Computed values

Task: estimate the r²SCAN+rVV10 result for C₂H₁₃B₁₁KNO (space group #12) (calculated at 300 K).
Answer: percentage contribution of four-phonon processes to the scattering of heat-carrying phonons 32 and wave-like tunneling share of κ_L in percent 39

Task: estimate the r²SCAN+U+rVV10 result for Fe₂(C₂O₄)(HPO₄)₂·2H₂O (space group #2) (calculated at 300 K).
Answer: percentage contribution of four-phonon processes to the scattering of heat-carrying phonons 10 and wave-like tunneling share of κ_L in percent 11

Q: What does r²SCAN+U give for Sr₂CoNbO₆ (space group #225) (calculated at 600 K)?
A: The percentage contribution of four-phonon processes to the scattering of heat-carrying phonons is 28 and the wave-like tunneling share of κ_L in percent is 19.

Q: What does r²SCAN+rVV10 give for C₄H₈Cl₂CoO₂ (space group #15) (calculated at 300 K)?
A: The percentage contribution of four-phonon processes to the scattering of heat-carrying phonons is 42 and the wave-like tunneling share of κ_L in percent is 40.